First-principles data

trigonal In2Ca2S5 (space group P-3m1) by HSE06+SOC => undoped Seebeck coefficient (a, 900 K) -602 μV/K, undoped Seebeck coefficient (c, 900 K) -944 μV/K